Sn3GeSi8 (P1) by DFT-r2SCAN (remark: doubtful: it includes the strain energy of another functional's geometry) => energy of mixing from GeSi2 and SnSi2 in the C2/m structure 8.777 meV/atom